Computed values

Calculations on triclinic C12H12Br4CuN2 (P-1) (at 2 GPa) with r2SCAN+D3(BJ) yield a longest center-to-vertex distance in the Cu coordination polyhedron of 2.447 angstrom and a relative volume variation of -9.239 %.

Calculations on monoclinic InCuO (P2_1/m) (at 1.5 GPa) with DFT (r2SCAN) yield a longest center-to-vertex distance in the Cu coordination polyhedron of 1.876 angstrom and a relative volume variation of -3.372 %.

Calculations on monoclinic Cu4BeZnGe2Se6Te2 (Pm) (under biaxial strain of -0.8% in the (001) plane) with DFT (r2SCAN) yield a longest center-to-vertex distance in the Cu coordination polyhedron of 2.530 angstrom and an ε_⊥ (normal to the (001) plane) of 0.527 %.

Calculations on monoclinic Cu5Ge (C2/m) (under biaxial strain of -3.6% in the (100) plane) with DFT (r2SCAN) yield a longest center-to-vertex distance in the Cu coordination polyhedron of 2.667 angstrom and an ε_⊥ (normal to the (100) plane) of 4.054 %.

Calculations on triclinic SrCaPd2CuGe3 (P1) (-1% [001] uniaxial strain) with DFT (r2SCAN) yield a longest center-to-vertex distance in the Cu coordination polyhedron of 2.401 angstrom and an average transverse strain of 0.480 %.

Calculations on orthorhombic La2NiCuSi4 (Amm2) (under biaxial strain of -1.2% in the (001) plane) with DFT (r2SCAN) yield a longest center-to-vertex distance in the Cu coordination polyhedron of 2.460 angstrom and an ε_⊥ (normal to the (001) plane) of 1.004 %.

With DFT (r2SCAN), we obtain for orthorhombic NbCu2CoAl2 (Pmma) (+2% [010] uniaxial strain) a longest center-to-vertex distance in the Cu coordination polyhedron of 2.992 angstrom and an average transverse strain of -0.878 %.

Calculations on orthorhombic Pd6AuCu2Sn3 (Pmmm) (under biaxial strain of -2.25% in the (010) plane) with DFT (r2SCAN) yield a longest center-to-vertex distance in the Cu coordination polyhedron of 2.859 angstrom and an ε_⊥ (normal to the (010) plane) of 3.153 %.

With DFT (r2SCAN), we obtain for orthorhombic SrCuO2 a longest center-to-vertex distance in the Cu coordination polyhedron of 1.968 angstrom.

With DFT (PBEsol), we obtain for orthorhombic Ir3Fe3Cu2 (Cmmm) (under biaxial strain of -2.4% in the (001) plane) a longest center-to-vertex distance in the Cu coordination polyhedron of 2.651 angstrom and an ε_⊥ (normal to the (001) plane) of 2.731 %.

With DFT (r2SCAN), we obtain for lapieite (CuNiSbS3) (under biaxial strain of +1% in the (001) plane) a longest center-to-vertex distance in the Cu coordination polyhedron of 2.287 angstrom and an ε_⊥ (normal to the (001) plane) of -0.813 %.

Calculations on orthorhombic V4CuNi3 (Fmm2) (under biaxial strain of +1.5% in the (001) plane) with DFT (r2SCAN) yield a longest center-to-vertex distance in the Cu coordination polyhedron of 2.636 angstrom and an ε_⊥ (normal to the (001) plane) of -1.207 %.